With GGA-PBEsol, we obtain for randomly placed interstitial N atoms in Nb (space group Im-3m, no. 229) (6.0 defects per 100 lattice sites) an RMS atomic displacement from lattice sites of 0.17 Å, a largest principal strain against the equal-volume perfect lattice in any cell, good to 2 points of 1.9 % and an average interstitial–Nb coordination number of 6. With GGA-PBEsol, we obtain for randomly placed Cl atoms on Al sites in Al3Sc (space group Pm-3m, no. 221) (defect-to-lattice-site ratio 5.8:100, corresponding to 8% of the aluminum positions) (remark: many defects may have changed form on relaxing) an RMS atomic displacement from lattice sites of 0.17 Å and a largest principal strain against the equal-volume perfect lattice in any cell, good to 2 points of 0.5 %.